At the DFT (LDA) level, the BeCl3Tl (001) surface in C2/m, No. 12 (slab thickness = 10.5 Å) shows an IP of 7.0 eV. At the DFT-r2SCAN level, the Al2BaO8Ti2 (10-11) surface in P-3, No. 147 (slab thickness = 8.2 Å) shows an IP of 6.8 eV. At the r2SCAN+D3(BJ) level, the Ca2N3P (001) surface in Cmce, No. 64 (slab thickness = 11.2 Å) shows an IP of 4.3 eV. At the DFT-HSE06 level, the ordered In0.2Ga0.8As (010) surface in Cm, No. 8 (slab thickness = 6.1 Å) shows an IP of 5.4 eV.